DFT results

[HISS] H_i near the o-Hf₀.₅Zr₀.₅O₂(100)/a-SiO₂ interface, 4.0 Å into the orthorhombic Hf0.5Zr0.5O2 from interface 2, bonded to 1 O at charge +1, bonded to 2 Hf + 1 Zr at charge -1 (remark: one site in one model; shallow levels aren't counted): favoured charge state with the Fermi level at the valence band edge of orthorhombic Hf₀.₅Zr₀.₅O₂ = 1 e, preferred charge state with EF at the bottom of the conduction band of orthorhombic Hf₀.₅Zr₀.₅O₂ = -1 e